1. gallium aluminum phosphide GaAl6P7 (Cm), Ti-on-Al substitution (Ti_Al) (site 3 of 6), substituted fraction x = 1/18: HSE03 calculated gap between the highest occupied and lowest unoccupied levels 1.589 eV, total spin magnetic moment of the cell 1 μB, largest local magnetic moment (spin contribution) 0.828 μB
2. BiSb3Se2Te4 (Cm), neutral Bi on the Se site (Bi_Se) (6-fold site), supercell size: 30 atoms: LAK (remark: doubtful: the moment doesn't fit the electron count, so bands are partly filled on this k-mesh) calculated gap between the highest occupied and lowest unoccupied levels 0.000 eV
3. Mg3Cd3SeTe5 (P3m1), Ga-on-Mg substitution (Ga_Mg) (site 2 of 3), substituted fraction x = 1/9: HSEsol calculated gap between the highest occupied and lowest unoccupied levels 0.000 eV
4. ZnIn2S4, Cu substituting for Zn in a sheet, under +1.2% of biaxial strain in its plane, 1 in 4: PBE+D3(BJ) (remark: doubtful: the moment doesn't fit the electron count, so bands are partly filled on this k-mesh) calculated gap between the highest occupied and lowest unoccupied levels 0.000 eV
5. rokühnite (H4FeO2Cl2), N-on-O substitution (N_O), dopant: N, 25%: HSE calculated gap between the highest occupied and lowest unoccupied levels 2.260 eV, total spin magnetic moment of the cell 9 μB, largest local magnetic moment (spin contribution) 3.951 μB
6. Cd3S2Se (P3m1), Cl substituting for Se (site 2 of 2), 25% Cl: r²SCAN calculated gap between the highest occupied and lowest unoccupied levels 0.000 eV
7. niobium vanadium oxide NbVO5 (Cc), N-on-O substitution (N_O) (site 3 of 5), dopant: N, 5%: r²SCAN calculated gap between the highest occupied and lowest unoccupied levels 1.247 eV
8. PbSi2C3 (P63mc), neutral C vacancy (V_C) (next to 4 Si), supercell size: 36 atoms: PBEsol+D3(BJ) calculated gap between the highest occupied and lowest unoccupied levels 0.000 eV